Mg+Ti co-substituted rocksalt Al0.67Sc0.33N (cation-site fractions: 4.17% Mg, 4.17% Ti), zero stress, one Al28Sc16Ti2Mg2N48 special quasirandom structure (SQS) by GGA-PBEsol (remark: not checked against measurements) → lattice constant a 4.229 Å
amorphous In-Ga-Zn oxide (In:Ga:Zn = 1:1:2), O atom (bonded to 2 In and 1 Zn; to 3 In without the defect; 2.96 Å from the defect) at interstitial H (charge -1; as H on metal; nearest metals Zn at 1.6 Å, Ga at 1.8 Å, Zn at 2.9 Å, Ga at 3.0 Å and Ga at 3.3 Å) by HSE06 on r2SCAN geometries (remark: such values missed their lab check; a learned potential made the glass; usually not the lowest form at this charge; includes a lasting rearrangement of the glass) → quadrupole coupling C_Q of ¹⁷O 5.39 MHz